DFT results

amorphous Al2O3 layer on the ZnO(11-20) substrate, O atom (bonded to 1 Al at 1.81 Å and 3 Zn at 2.01 to 2.11 Å; 0.5 Å into the ZnO from the interface) in a stack by PBEsol ΔSCF on HSE06 geometries (remark: atoms' shifts narrowly missed their lab check; one small model of the interface) => E_B − ⟨E_B⟩ for O 1s (average taken inside the ZnO) 0.54 eV, initial-state component of the oxygen 1s chemical shift from the mean peak position inside the ZnO 0.22 eV, final-state contribution to the O 1s core-level shift relative to the mean line inside the ZnO 0.32 eV
acid hydrolysis of the Si–O bond in the low-k organosilicate cluster model Si(CH3)3-OSiH3 by aqueous H3O⁺, microsolvated by 3 extra waters, 1 mol/L etchant, associative route, not the most favorable path found by LC-ωPBE-D3(BJ)/SMD//B3LYP-D4 (remark: this method missed its lab check; probably too high, as the hydronium must stay beside the bond) => ΔG‡ at 25 °C (maximum rise in G from the reactants or any prior minimum) 105.0 kJ mol⁻¹
gallium(III) nitride, (V_N–V_Ga) defect complex, charge -2, atom: Ga with 4 N at 1.86 to 1.99 Å, 3.1 Å from the defect by r2SCAN ΔSCF (remark: such values missed their lab check, which had only other elements) => Ga 2p XPS chemical shift relative to the defect-free host -1.12 eV, initial-state contribution to the Ga 2p core-level shift relative to the perfect crystal -1.11 eV, screening contribution to the Ga 2p binding-energy shift with respect to the pristine crystal -0.01 eV
LiNbO3-type lithium tantalate, Y_Ta center by DD-RSH-CAM => (3+/4+) CTL above the VBM 1.31 eV, (3+/4+) CTL below the CBM 5.32 eV, (2+/3+) CTL above the VBM 1.94 eV, (2+/3+) CTL below the CBM 4.68 eV, (−/2+) CTL above the VBM 2.13 eV, (−/2+) CTL below the CBM 4.49 eV
fcc Rh(111) / melt-quenched TiN (≈ 10 Å) / fcc Rh(111) trilayer, lowest total energy among 3 small samples, order bottom to top, close-packed directions parallel, twinned leads by PBEsol (remark: the same calculation in r2SCAN missed its lab check; a learned potential made the glass; the film is partly ordered) => W_sep,rigid at the weakest cut 4.01 J/m², relaxed separation work at the cut weakest under rigid separation 3.62 J/m², unrelaxed separation work between the underlying Rh and the TiN 5.48 J/m², rigid W_sep at the TiN/upper Rh interface 4.36 J/m²
Sc6Pb5 (Ibam, #72), relaxed using the r2SCAN functional, c the shortest axis and b the longest by HSE06 + Boltzmann transport with a constant relaxation time (remark: the same calculation in r2SCAN missed its lab check on Hall coefficients for a constant mean free path; a component's sign depends on the scattering that is assumed) => 295 K ordinary Hall coeff. (low field, B along a, − for electrons, + for holes) 16.7 ×10⁻¹⁰ m³/C, 295 K ordinary Hall coeff. (low field, B along b, − for electrons, + for holes) 16.1 ×10⁻¹⁰ m³/C, initial slope dρ_H/dB of the ordinary Hall resistivity at 295 K for B ∥ c (negative if electron-like) -0.941 ×10⁻¹⁰ m³/C, ordinary ⟨R_H⟩ (295 K, B → 0, orientation average) 10.6 ×10⁻¹⁰ m³/C
*CFO → *CF + *O over Rh(211) by rev-vdW-DF2 => stretched O-C bond length in the TS geometry (bond breaking) 1.87 angstrom, modulus of the imaginary harmonic frequency of the transition structure on a rigid slab 433 cm^-1, net atomic Bader charges summed over the adsorbate in the transition state -0.83 e, ZPE correction to the forward barrier -0.06 eV
the aqueous cleavage of the Si-N bond of Si(OH)3-N(SiH3)2 (a cluster model of silicon nitride) by H2PO4⁻, 3 further explicit waters, etchant at 1 mol/L, associative path by PBE0-D3(BJ)/SMD//B3LYP-D4 (remark: this method missed its lab check; ωB97M-V's Si-N barriers are far below those from measured etch rates) => ΔG‡ at 25 °C (maximum rise in G from the reactants or any prior minimum) 62.1 kJ mol⁻¹, common logarithm of the transition-state theory (TST) rate per bond per second in 1 molar etchant at 25 °C 1.9
the reaction N2H4* → 2 NH2* on Ru(0001) by optB88-vdW//rev-vdW-DF2 (remark: the same calculation in rev-vdW-DF2 missed its lab check) => intrinsic activation energy of the surface step, from the adsorbed reactant 0.26 eV, transition-state energy relative to the gas-phase reactant -1.41 eV
the gas-phase abstraction ZrF4 + H → ZrF3 + HF by transition-state theory with Eckart tunneling on ωB97M-V//ωB97X-D3(BJ) (remark: not checked against measurements) => log10 of the reaction efficiency k/k_coll at 100 °C in the high-pressure limit -14.4, log10 of the reaction efficiency k/k_coll at 200 °C in the high-pressure limit -11.7, log10 of the reaction efficiency k/k_coll at 300 °C in the high-pressure limit -9.9, log10 of the reaction efficiency k/k_coll at 400 °C in the high-pressure limit -8.7
a-In–Ga–Zn–O with cation ratio In:Ga:Zn = 1:1:2, O atom (bonded to 2 Ga and 1 Zn; 3.39 Å from the defect) at an O vacancy (charge +2; the missing O was bonded to 1 In, 1 Ga and 2 Zn; nearest metals Zn at 2.4 Å, In at 2.5 Å, Zn at 2.7 Å, Zn at 2.9 Å and Ga at 3.0 Å) by r2SCAN (remark: not checked against measurements; a learned potential made the glass; includes a lasting rearrangement of the glass; without the cell's charged background, about 0.2 eV higher per unit of positive charge; with the core hole its sign may differ) => initial-state O 1s core-level shift (CLS) from the mean O binding energy in the defect-free film 0.35 eV, O 1s binding energy shift in the initial-state approximation, relative to the same atom without the defect 0.12 eV
originally adsorbate-free diamond(100) with rows of non-buckled dimers in 2×1 order, with 19.8 H nm⁻² added by adsorption, removal of one surface atom as CH4(g), surface unit cell of 1.01 nm² by rev-vdW-DF2//r2SCAN+rVV10 (remark: not checked against measurements; a rebuilt layer, which a real surface needn't reach; an upper bound; r2SCAN+rVV10's magnetism here may be an artefact) => minimum removal energy over the sites sampled, any ligands coming from the surface 0.55 eV